Calculated properties

optB88-vdW on rev-vdW-DF2 geometries predicts that an ordered monolayer of the phosphonic acid C12H24F3O3P (R-PO(OH)2 → RPO3H* + ½ H2, R = 12,12,12-trifluorododecyl) on bare (111)-oriented copper surface (surface density 3.64 molecules per nm², 1 in each cell) (remark: this kind of calculation missed its lab check; such changes were mostly too negative; noisy by about 0.05 eV) has a change in work function on coating of 0.35 eV.